DFT results

Compound & Space group & Functional & Mean Bi–neighbor distance (3 nearest neighbors) [Å] \\
\hline
CaBi₂O₄ & C2/m & DFT-PBEsol & 2.209 \\